Computed values

r2SCAN ΔSCF on HSE06 geometries predicts that an added Ge atom (bonded to 3 N at 2.02 to 2.06 Å; 0.6 Å into the GaN from the interface at the Ga face (0001) of GaN) at a Ga dangling bond (backed by three N) with Ge in place of the Ga (charge 0; 0.6 Å into the GaN from the interface at the Ga face (0001) of GaN) in a stack of Al2SiO5 film on the GaN(0001) substrate (remark: atoms' shifts narrowly missed their lab check; one small model of the interface) has a difference of the Ge 2p binding energy from that of gaseous GeH4 (the solid's counted from the valence band maximum of GaN, and the gas's from the vacuum level) of -8.56 eV.

PBEsol on r2SCAN geometries predicts that manganese diffusing by the vacancy mechanism in tetragonal Ru2Al3 (space group I4/mmm, tetragonal) (Al-site substitutional–vacancy pair, vacancy also on the Al site) (remark: not checked against measurements; an upper bound; activation energies built on it missed their lab check) has a migration barrier (within the (001) plane) of 0.80 eV, a upper bound on the migration barrier (in all three dimensions) of 3.29 eV and a top of the highest hop in which the guest moves (above the lowest guest-vacancy pair) of 0.61 eV.

RPBE gives one Fe adatom at the triangular-microfaceted B step of the Hf(0001) surface (remark: the same calculation in r2SCAN+rVV10 missed its lab check on metal adatoms; the adatom is metastable, as it's lower once it enters or rearranges the surface; functionals disagree on its spin) an adsorption energy at the step's foot, from the free atom (negative if bound) of -4.228 eV.

DD-PBE0 on HSE06 geometries gives silicon-site technetium in zinc blende SiGe (space group F-43m, cubic) (an ordered alloy, charge 0, spin 1/2, about D2d symmetry, nucleus: Ge with 4 Si at 2.40 to 2.41 Å, 6.06 Å from the atom with the most spin, mean of 8 alike) (remark: the isotropic part lacks core polarization) an isotropic ⁷³Ge hyperfine coupling a of 0.21 MHz and an axial ⁷³Ge hyperfine coupling b (A∥ = a + 2b) of 0.09 MHz.

rev-vdW-DF2 predicts that CH2CHCHCH2 adsorbed on Hf/N-terminated HfN(100) has a shortest bond from adsorbate C to surface Hf of 2.35 Å and a longest C-C bond length within the adsorbate of 1.48 Å.

RPBE predicts that a regular Al–O bond near the SiO2/Al0.25Ga0.75N interface on the polar faces (0.1 Å into the amorphous SiO2 from interface 1, the metal face, (0001), of Al0.25Ga0.75N against SiO2, total charge 0, reaction: Al-O + H2O → Al-OH + H-O) (remark: one path at one site in one model; may include a change elsewhere in the stack; not checked against measurements) has an energy of the initial state relative to the neutral site alone and H2O in the gas of -1.29 eV, an energy of the transition state relative to the neutral site alone and H2O in the gas of 0.98 eV and an energy of the final state relative to the neutral site alone and H2O in the gas of 0.81 eV.

RPBE ΔSCF on r2SCAN+rVV10 geometries gives a C atom (in CH3N; bonded to 3 H and N) of the adsorbed product of the step NMe2* → NMe* + CH3* (earlier: NMe2 is adsorbed alone) on adsorbate-free Co(0001) (θ = 1.19 nm⁻²) (remark: its lab check passed, but had no case like this; the product may have lower forms) a core-level C 1s binding energy (from the Fermi level, calibrated to one measured line) of 285.15 eV.

r2SCAN+rVV10 gives a lone Pd adatom at a square-microfaceted A step on Zn(0001) (remark: this method missed its lab check on metal adatoms; one such structure, met by chance) an adsorption energy from the free atom, once it has entered or rearranged the surface of -4.913 eV.

r2SCAN-D4/SMD//B3LYP-D4 gives the breaking of the Si–O bond of Si(OH)2–O by HF accompanied by HCl in aqueous solution, in the Si(OH)2O(SiH2O)2 ring representing strained SiO2 (associative route in 1 M pre-associated etchant with 3 extra explicit solvent waters) (remark: this method missed its lab check; in ωB97M-V/SMD it lies below a neighboring minimum, so is no barrier from that side) a Gibbs energy of the third transition state relative to the separated reactants (Si-O breaks and H transfer, 25 °C) of 36.5 kJ/mol.

DD-r2SCAN gives a pair made of oxygen-site nitrogen and hydrogen in an interstitial position in monoclinic InGaZnO4 (IGZO) (space group P2/m, monoclinic) (cation-ordered model, O sublattice site surrounded by 2 Ga + 2 Zn at 2.03 Å on average, spin moment 1 μB at charge +1 and 0 μB at charge 0, higher-energy local minimum at charge +1) (remark: one charge is never the lowest (negative U); the pair isn't bound at some charges; such values missed their lab check) a relaxation energy (charge +1, from the geometry of charge 0) of 1.05 eV, a Huang Rhys factor (charge +1, from the geometry of charge 0) of 29, an effective phonon energy (charge +1, along the +1/0 configuration coordinate) of 31 meV, a relaxation energy (charge 0, from the geometry of charge +1) of 1.66 eV, a Huang Rhys factor (charge 0, from the geometry of charge +1) of 41 and an effective phonon energy (charge 0, along the +1/0 configuration coordinate) of 38 meV.

r2SCAN+rVV10 gives one Ta atom on a free-standing 1H-MoTe2 sheet with an O impurity on one Te site of the upper surface (adsorbed from above) (remark: this method missed its lab check) a height above the sheet's mid-plane of 0.05 Å.

PBE0-D3(BJ)//ωB97X-D3(BJ) gives the gas-phase dissociative ionization e⁻ + V(SMe)4 → V(SMe)3⁺ (rearranged) + SMe + 2 e⁻ (remark: not checked against measurements) a thermochemical threshold energy at 0 K of 9.83 eV.

LAK on r2SCAN geometries predicts that a Zn atom (bonded to 4 O and 1 H; to 4 O without the defect; 1.87 Å from the defect) at an O vacancy holding two H (charge 0; as two H on metals; the missing O was bonded to 2 In and 2 Zn; nearest metals In at 2.2 Å, In at 2.2 Å, Zn at 2.4 Å, Zn at 3.1 Å and Zn at 3.1 Å) in non-crystalline In–Ga–Zn oxide with [In]:[Ga]:[Zn] = 2:1:3 (remark: such values missed their lab check; a learned potential made the glass; the sign means little, as η is near 1) has a quadrupole coupling C_Q of ⁶⁷Zn of 16.1 MHz.

HSE06 (partly with r2SCAN force constants) + T-matrix predicts that zinc in an interstitial position in GaAs (gallium arsenide) (q = +1, 1 unpaired spin) (remark: not checked against measurements; the defect's scattering is probably a little low; a charged defect's resonance can depend on the cell's size; leaves out scattering by the defect's spin or reorientation; from a small supercell, whose images affect the defect strongly) has a lowest resonant phonon-scattering frequency (sharp or broad, from the scattering phase shifts) of 3.7 THz.

ωB97M-V//ωB97X-D3(BJ) predicts that the gas-phase dissociation WO2(NEt2)2⁺ → WO(NEt2)2 + O⁺ (remark: not checked against measurements) has a dissociation energy at 0 K of 12.94 eV.

r2SCAN+rVV10//rev-vdW-DF2 gives Ir(100) slab with an Al(CH3) adsorbate layer (slab cell with a surface area of 1.19 nm²) (remark: not checked against measurements; lies above a mixture of thinner and denser layers in rev-vdW-DF2) a mean formation energy per adsorbate (3.4 per nm², against Al(s), CH4(g) and H2(g)) of -2.53 eV and a mean formation energy per adsorbate (5.0 per nm², against Al(s), CH4(g) and H2(g)) of -2.57 eV.